First-principles data

1. HfZrO4 (Pc), Al-W pair (AlHf–WHf), ordered alloy, lowest-energy configuration for each charge state: HSE06 (remark: it may have changed its form; not checked against measurements) formation energy at +2% (001) biaxial strain relative to the unstrained crystal, charge state +1, Fermi level at the valence band maximum -126 meV